revTPSS predicts that Ni7PtGeSi3 (Pm) (remark: doubtful: it includes the strain energy of another functional's geometry) has a formation energy referenced to the Pm phases of Ni8GeSi3 and Pt8GeSi3 of 9.544 meV atom⁻¹.